{"compound": "interstitial Sb atom in organosilicate glass (SiCOH) with CH3:Si = 1:1", "system": "charge state +2, ground-state site in each structural model, averaged over models", "method": "r2SCAN", "remark": "the glass is a bond-switching model", "Bader charge of Sb [e]": 1.23, "net spin moment [μB]": 1}
{"compound": "N on O's site in amorphous Ga-Zn oxide (Ga:Zn = 1:1)", "system": "at an O site originally bonded to Ga at 1.88 Å, Ga at 1.88 Å, Ga at 1.97 Å, Fermi level at the conduction band minimum, against ½N2 and ½O2", "method": "HSE06", "remark": "a learned potential made the glass; not checked against measurements, and a related check on crystals missed; one site in one model", "formation energy (charge +1) [eV]": 6.12, "formation energy (charge -1) [eV]": 2.99}
{"compound": "isolated copper adatom on the (111) surface of rhodium subjected to 1.5% tensile biaxial strain", "method": "RPBE", "remark": "the same calculation in r2SCAN+rVV10 missed its lab check on metal adatoms", "adsorption energy from the free atom (negative if bound) [eV]": -2.596}
{"compound": "wurtzite ZnO with 4.17% of the anions replaced by S", "system": "supercell of Zn₄₈O₄₆S₂, σij = 0 for all components", "method": "HSE06", "remark": "not checked against measurements", "static permittivity perpendicular to c (at fixed strain)": 8.30, "static permittivity along c (at fixed strain)": 9.28}
{"compound": "monoclinic ZrO2", "space_group": "P21/c", "system": "C on O's site, charge -1, spin 1/2, on the O site with 4 Zr at a mean 2.21 Å, about C1 symmetry, nucleus: Zr with 6 O at 2.10 to 2.25 Å and 1 C at 2.24 Å, 2.24 Å from the atom with the most spin", "method": "PBEsol on HSE06 geometries", "remark": "this charge is never the stable one; the isotropic part is numerically unsure by about 3 MHz; the isotropic part lacks core polarization", "isotropic ⁹¹Zr hyperfine coupling a [MHz]": 8.40}
{"compound": "monoclinic HfO₂", "space_group": "P2₁/c, monoclinic", "system": "Re-for-Hf substitution, spin-polarized, total moment 0 μB at charge state -3 and 1 μB at charge state -4, not the lowest-energy structure but a metastable one at charge state -3", "method": "r2SCAN", "remark": "one charge is never the lowest (negative U); a lower electronic state was found; such values missed their lab check", "relaxation energy (charge -3, from the geometry of charge -4) [eV]": 0.93, "Huang Rhys factor (charge -3, from the geometry of charge -4)": 25, "effective phonon energy (charge -3, along the -3/-4 configuration coordinate) [meV]": 30, "relaxation energy (charge -4, from the geometry of charge -3) [eV]": 0.95, "Huang Rhys factor (charge -4, from the geometry of charge -3)": 26, "effective phonon energy (charge -4, along the -3/-4 configuration coordinate) [meV]": 30}
{"compound": "breaking of the Ga-Sb bond in a cluster model of GaSb, Ga(OH)₂(H₂O)-SbH₂, on reaction with HCl in the aqueous phase", "system": "pathway with the new ligand coordinating to the metal first, 3 additional explicit waters, preformed etchant complex at 1 mol/L", "method": "ωB97M-V/C-PCM//B3LYP-D4", "remark": "this method missed its lab check; includes the metal's uptake of water; the metal may hold too few waters", "Gibbs energy of the product complex relative to the separated reactants (25 °C) [kJ/mol]": -26.7}
{"compound": "the gas-phase reaction Rh(acac)(cod) → Rh(cod) + acac", "system": "acac: acetylacetonato, cod: 1,5-cyclooctadiene", "method": "PBE0-D3(BJ)", "remark": "not checked against measurements", "bond dissociation enthalpy at 298 K [kJ/mol]": 410.7, "reaction entropy at 298 K and 1 bar [J/(mol K)]": 227}
{"compound": "amorphous mixed oxide of indium, gallium and zinc in the atomic proportions 5:1:6", "system": "O atom (bonded to 1 In and 3 Zn; 2.80 Å from the defect) at an O vacancy holding two H (charge 0; as two H on metals; the missing O was bonded to 1 In and 3 Zn; nearest metals Zn at 1.9 Å, Zn at 1.9 Å, In at 2.1 Å, Zn at 2.2 Å and In at 3.6 Å)", "method": "r2SCAN", "remark": "such values missed their lab check; a learned potential made the glass", "quadrupole coupling C_Q of ¹⁷O [MHz]": 2.26, "field-gradient asymmetry η": 0.60}
{"compound": "He–Cu pair (neutral atoms, isolated)", "system": "most stable electronic state found, E = 0 for the dissociated atoms", "method": "scalar-relativistic LDA", "remark": "not checked against measurements", "interaction energy (1.2 Å apart) [eV]": 2.525, "interaction energy (1.3 Å apart) [eV]": 1.451, "interaction energy (1.4 Å apart) [eV]": 0.856, "interaction energy (1.5 Å apart) [eV]": 0.528, "interaction energy (1.6 Å apart) [eV]": 0.345, "interaction energy (1.8 Å apart) [eV]": 0.174}
{"compound": "AlN with 16.7% cation-site Sc doping in the layered-hexagonal (h-BN-type) phase, layers held planar", "system": "epitaxially strained to the (0001) plane of the wurtzite phase at 0% biaxial strain, single Al₄₀Sc₈N₄₈ SQS", "method": "PBEsol", "remark": "not checked against measurements", "energy relative to the wurtzite film [meV per formula unit]": 288.5}
{"compound": "wurtzite GaN", "system": "Taᵢ migration, path: the lowest for long-range travel within one plane, charge +2", "method": "HSE06", "remark": "not checked against measurements", "migration barrier [eV]": 1.28}
{"compound": "bare GaAs(110)", "system": "reaction Mg(C5H5)2(g) → MgC5H5* + C5H5* (dissociative adsorption; MgC5H5 goes to the Ga atom and C5H5 to the As atom) at two top atoms that surface each other across a trough (bare Ga and bare As), periodic surface cell, 1.35 nm²", "method": "rev-vdW-DF2//r²SCAN+rVV10", "remark": "not checked against measurements", "adsorption energy before reaction (negative if bound) [eV]": -0.75, "reaction energy (from the separated reactants to the product) [eV]": 0.81}
{"compound": "third intermediate in the aqueous cleavage of the Si-N bond of Si(NH2)2F-N(SiH3)2 (a cluster model of silicon nitride) by H3PO4", "system": "3 further explicit waters, etchant at 1 mol/L, associative path; at this point: adduct", "method": "ωB97M-V/SMD//B3LYP-D4", "Si-N Wiberg bond order (bond to the leaving group)": 0.65, "intrinsic atomic orbital charge on the central Si [e]": 1.80, "intrinsic atomic orbital charge on the leaving N [e]": -1.33}
{"compound": "wurtzite GaN doped with 4.17% Yb on the cation sites", "system": "cell relaxed to zero stress, single Ga₄₆Yb₂N₄₈ SQS, all units switched together via the layered hexagonal phase", "method": "r²SCAN+rVV10", "remark": "not checked against measurements", "switching barrier [meV per formula unit]": 454.2, "energy of the reversed state relative to the start, with the dopants left in place [meV per formula unit]": 0.0, "spontaneous polarization (half the charge switched along c) [μC/cm²]": 131.6}
{"compound": "a-SiO₂ with a surface OH coverage of 4.1 per nm²", "system": "bis(ethylcyclopentadienyl)ruthenium adsorbed on a full inhibitor layer of hexamethyldisilazane (bound by SiMe3(NHSiMe3) + H* → SiC3H9* + SiC3H11N; 2.8 per nm²), simulation cell cross-section 1.45 nm²", "method": "rev-vdW-DF2//r²SCAN+rVV10", "remark": "not checked against measurements; one patch of a glass that a learned potential made; the slab has a lower form", "molecular adsorption energy (negative if bound) [eV]": -0.48}
{"compound": "reaction Ru(Me-amd)2(CO)2(g) + 1/8 chd(g) → Ru(s) + 2 CH3NC(CH3)NCH2(g) + 2 CO(g) + 3/4 CH4(g)", "system": "Me-amd: N,N'-dimethylacetamidinate, chd: 1,3-cyclohexadiene", "method": "CCSD(T) with measured sublimation enthalpies", "reaction enthalpy at 298 K [eV]": 2.78}
{"compound": "gas-phase ligand exchange Pt(CH3)2(cod) + AlCl3 → Pt(CH3)(cod)Cl + Al(CH3)Cl2", "system": "cod: 1,5-cyclooctadiene", "method": "PBE0-D3(BJ)//ωB97X-D3(BJ)", "remark": "not checked against measurements; the saddle lies below the separated products; part of the path wasn't followed, so the barrier may be higher", "transition-state enthalpy at 298 K (relative to the separated reactants, singlet path) [kJ/mol]": -68.1}
{"compound": "ZrO₂:Ti (6.25 cat%) in the monoclinic P21/c phase", "system": "unstressed, disorder represented by a single Zr₃₀Ti₂O₆₄ quasirandom cell", "method": "r²SCAN+rVV10", "mean Bader charge of Ti [e]": 2.35, "mean Bader charge of Zr [e]": 2.68, "mean Bader charge of O [e]": -1.33}
{"compound": "surface scission of the Al–N(CH₃)₂ bond, Al(N(CH₃)₂)* → Al* + N(CH₃)₂*, on Al₃Sc(111) with mixed Al/Sc termination", "method": "harmonic transition-state theory on RPBE//rev-vdW-DF2", "log10 of the forward rate constant in s⁻¹ (200 °C)": 3.5, "log10 of the forward rate constant in s⁻¹ (300 °C)": 5.0, "log10 of the forward rate constant in s⁻¹ (400 °C)": 6.1, "log10 of the backward rate constant in s⁻¹ (300 °C, per site at unit coverages)": 10.5}
{"compound": "dissociative ionization channel e⁻ + GeH₂(CF₃)(g) → GeH₂⁺(g, loosely bound fragments) + CF₃(g) + 2 e⁻", "method": "CCSD(T)//ωB97X-D3(BJ)", "remark": "not checked against measurements", "thermochemical threshold energy at 0 K [eV]": 10.98}
{"compound": "gas-phase dissociative electron attachment e⁻ + BMe2(iPr) → BMe(iPr) + CH3⁻", "method": "PBE0-D3(BJ)//ωB97X-D3(BJ)", "remark": "not checked against measurements", "thermochemical threshold energy at 0 K [eV]": 4.36}
{"compound": "β-Ga2O3", "space_group": "C2/m", "system": "C on O's site, on the O site with 3 Ga neighbours at a mean 1.87 Å, net spin 1 μB at charge +5 and 0 μB at charge +4", "method": "HSE06", "remark": "it has rearranged away from the named sites; the same atoms are lower as another defect; an unsure charge correction; such values missed their lab check", "relaxation energy (charge +5, from the geometry of charge +4) [eV]": 1.33, "relaxation energy (charge +4, from the geometry of charge +5) [eV]": 2.27}
{"compound": "glassy In₂O₃", "system": "O atom (bonded to 4 In; 3.93 Å from the defect) at interstitial H (charge -1; as a hydroxyl; nearest metals In at 2.6 Å, In at 2.7 Å, In at 2.8 Å, In at 2.9 Å and In at 3.0 Å)", "method": "HSE06 on r²SCAN geometries", "remark": "such values missed their lab check; a learned potential made the glass; metals trap two of the electrons, and in HSE06 such forms are almost never as stable as charge +1; includes a lasting rearrangement of the glass", "quadrupole coupling C_Q of ¹⁷O [MHz]": 2.99}
{"compound": "gaseous bis(1-dimethylamino-2-methyl-2-propoxo)tin (Sn(dmamp)2)", "system": "C atom (bonded to 2 H, N and C; one of 2 alike), isolated molecule", "method": "RPBE ΔSCF on r²SCAN+rVV10 geometries", "core-level C 1s binding energy (from the vacuum level, calibrated to one measured line) [eV]": 290.63, "core-level C 1s binding-energy shift (relative to C bonded to 4 H in gaseous CH4) [eV]": -0.21}
{"compound": "bare wurtzite ZnO(10-10)", "system": "ligand transfer O* + NbF5 → O-NbF4* + F*, which hands F to a top Zn atom (originally bonded to 3 O), 1.34 nm² cell", "method": "HSE06-D3(BJ)//r²SCAN+rVV10", "remark": "not checked against measurements", "adsorption energy before reaction (negative if bound) [eV]": -2.85, "reaction energy (from the separated reactants to the product) [eV]": -2.53}
{"compound": "silicon replacing one host atom in the outermost plane of the copper (100) surface", "method": "rev-vdW-DF2", "height of Si above the clean surface's top atoms [Å]": 0.01, "displacement of Si from the lattice site [Å]": 0.01, "distance from Si to the nearest Cu [Å]": 2.51, "Bader charge of Si [e]": 0.06, "largest displacement of a host atom [Å]": 0.08}
{"compound": "B1 MgO", "system": "Au-for-Mg substitution", "method": "r2SCAN", "distance from the Au atom to its nearest neighbour, O (charge +3) [Å]": 2.02, "displacement of the Au atom from the lattice site (charge +3) [Å]": 0.00}
{"compound": "clean Mo(110)", "system": "reaction EtOH → C2H5O* + H* (by C-H scission; EtOH = ethanol), simulation cell cross-section 1.12 nm²", "method": "r²SCAN+rVV10", "C-H distance at the transition state (a bond that the reaction breaks) [Å]": 1.49, "lower bound on the transition state's imaginary frequency [cm-1]": 1074}
{"compound": "melt-quenched amorphous InGaZnO₄ (quench rate 270 K/ps)", "system": "Zn atom (bonded to 4 O; to 5 O without the defect; 3.14 Å from the defect) at interstitial H (charge -1; as H on metal; nearest metals Zn at 1.6 Å, Zn at 2.0 Å, In at 2.7 Å, Ga at 2.8 Å and Zn at 3.1 Å)", "method": "LAK on r²SCAN geometries", "remark": "such values missed their lab check; a learned potential made the glass; usually not the lowest form at this charge; includes a lasting rearrangement of the glass", "quadrupole coupling C_Q of ⁶⁷Zn [MHz]": -26.0}
{"compound": "amorphous In-Ga-Zn oxide (In:Ga:Zn = 1:1:2)", "system": "Zn atom (bonded to 4 O; 2.91 Å from the defect) at an O vacancy holding one H (charge -1; as H on metal; the missing O was bonded to 1 Ga and 2 Zn; nearest metals Zn at 1.6 Å, Zn at 1.9 Å, Ga at 2.0 Å, Zn at 2.9 Å and Ga at 3.3 Å)", "method": "r2SCAN", "remark": "such values missed their lab check; a learned potential made the glass; it may ionize in a larger cell; metals trap two of the electrons, and in HSE06 such forms are almost never as stable as charge +1", "quadrupole coupling C_Q of ⁶⁷Zn [MHz]": -26.3, "field-gradient asymmetry η": 0.56}
{"compound": "decomposition of adsorbed CH₃CHC to adsorbed CH₂CHC and adsorbed H on silicon-terminated HfSi(210) (indexed with b < c < a)", "method": "harmonic transition-state theory on RPBE//rev-vdW-DF2", "log10 of the forward rate constant in s⁻¹ (200 °C)": 5.5, "log10 of the forward rate constant in s⁻¹ (300 °C)": 6.7, "log10 of the forward rate constant in s⁻¹ (400 °C)": 7.5, "log10 of the backward rate constant in s⁻¹ (300 °C, per site at unit coverages)": 8.9}